Computed values

Calculations on the reaction H2O + SiH3(GeH3) → SiH2(OH)(GeH3) + H2 in aqueous solution (un-ionized molecules at 1 M in pure water, without explicit solvation) with PBE0-D3(BJ)/SMD//B3LYP-D4 (remark: checked against only a few measurements) yield a ΔG of reaction (25 °C) of -42.6 kJ/mol.

Calculations on the aqueous-phase reaction [Si(OH)3(BH3)]⁻ + H2O2 → [Si(OH)3(OBH3)]⁻ + H2O (un-ionized molecules at 1 M in pure water, without explicit solvation) with DLPNO-CCSD(T)/CBS//B3LYP-D4 plus ωB97M-V/SMD solvation (remark: checked against only a few measurements) yield a ΔG of reaction (25 °C) of -498.4 kJ/mol.

With DLPNO-CCSD(T)/CBS//B3LYP-D4 plus ωB97M-V/SMD solvation, we obtain for the reaction of As(OH)2(OAs(OH)2) with H2O2 in water to yield As(OH)2(OOH) and As(OH)3 (un-ionized molecules at 1 M in pure water, without explicit solvation) (remark: checked against only a few measurements) a ΔG of reaction (25 °C) of -2.2 kJ/mol.

With ωB97M-V/SMD//B3LYP-D4, we obtain for the reaction H2O + Si(OH)(OSiH3)(NHSiH3)2 → SiH3(NH2) + Si(OH)2(OSiH3)(NHSiH3) in aqueous solution (un-ionized molecules at 1 M in pure water, without explicit solvation) (remark: checked against only a few measurements) a ΔG of reaction (25 °C) of -36.0 kJ/mol and a ΔE_elec of reaction of -17.5 kJ/mol.

Calculations on H2O2(aq) + Zn(OH)(OSn(OH)3)(H2O)2(aq) → Sn(OH)3(OOH)(aq) + Zn(OH)2(H2O)2(aq) (un-ionized molecules at 1 M in pure water, without explicit solvation) with ωB97M-V/SMD//B3LYP-D4 (remark: checked against only a few measurements) yield a ΔG of reaction (25 °C) of 18.9 kJ/mol and a ΔE_elec of reaction of 50.9 kJ/mol.

Calculations on the reaction HF + SiH2(GeH3)2 → SiH2F(GeH3) + GeH4 in aqueous solution (un-ionized molecules at 1 M in pure water, without explicit solvation) with PBE0-D3(BJ)/SMD//B3LYP-D4 (remark: checked against only a few measurements; the continuum hydrates HF too weakly) yield a ΔG of reaction (25 °C) of -72.5 kJ/mol.

With PBE0-D3(BJ)/SMD//B3LYP-D4, we obtain for the aqueous exchange reaction with reactants H2SO4 + Ta(O)(OH)2(OTa(O)(OH)2) and products Ta(O)(OH)2(OS(O)2(OH)) + Ta(O)(OH)3 (un-ionized molecules at 1 M in pure water, without explicit solvation) (remark: checked against only a few measurements) a ΔG of reaction (25 °C) of -10.0 kJ/mol.

With PBE0-D3(BJ)/SMD//B3LYP-D4, we obtain for the aqueous reaction H3PO4 + Si(OH)3(OHfF3) → P(O)(OH)2(OHfF3) + Si(OH)4 (undissociated molecules at 1 mol/L in pure water, no explicit solvent) (remark: checked against only a few measurements) a ΔG of reaction (25 °C) of -3.8 kJ/mol.

With DLPNO-CCSD(T)/CBS//B3LYP-D4 plus ωB97M-V/SMD solvation, we obtain for the reaction HF + SiCl(OSiH3)3 → SiFCl(OSiH3)2 + SiH3(OH) in aqueous solution (un-ionized molecules at 1 M in pure water, without explicit solvation) (remark: checked against only a few measurements; the continuum hydrates HF too weakly) a ΔG of reaction (25 °C) of -18.3 kJ/mol.

Calculations on the aqueous reaction H2O + H16GeSi9 (SMILES [SiH2]1[SiH]2[SiH2][SiH]3[SiH2][SiH]1[SiH2][GeH]([SiH2]2)[SiH2]3) → H18GeOSi9 (SMILES [OH][GeH]1[SiH2][SiH]2[SiH2][SiH]([SiH3])[SiH2][SiH]([SiH2]2)[SiH2]1) (un-ionized molecules at 1 M in pure water, without explicit solvation) with PBE0-D3(BJ)/SMD//B3LYP-D4 (remark: checked against only a few measurements) yield a ΔG of reaction (25 °C) of 53.4 kJ/mol.

With PBE0-D3(BJ)/SMD//B3LYP-D4, we obtain for the reaction Si(CH3)(NH2)2(NHSiH3) + HF → SiF(CH3)(NH2)2 + SiH3(NH2) in aqueous solution (un-ionized molecules at 1 M in pure water, without explicit solvation) (remark: checked against only a few measurements; the continuum hydrates HF too weakly) a ΔG of reaction (25 °C) of -81.7 kJ/mol.

With r²SCAN-D4/SMD//B3LYP-D4, we obtain for the SiF(NHSiH3)3 + H2SO4 reaction leading to SiH3(NH2) + SiF(NHSiH3)2(OS(O)2(OH)) in an aqueous medium (un-ionized molecules at 1 M in pure water, without explicit solvation) (remark: checked against only a few measurements) a ΔG of reaction (25 °C) of -35.9 kJ/mol.